Computed values

Task: estimate the Meep, on r2SCAN with the gap of HSE06 result for Ca₂SbI in R3m.
Answer: wire-grid extinction ratio at 193 nm 24.5 dB and wire-grid transmittance at 193 nm 28 %

Task: estimate the Meep, on r2SCAN with the gap of HSE06 result for Mg2ZnN2 in I4/mmm (gap: HSE06, wavelength: 193, period: 100, width: 30, height: 150).
Answer: wire-grid extinction ratio at 193 nm 37.0 dB and wire-grid transmittance at 193 nm 28 %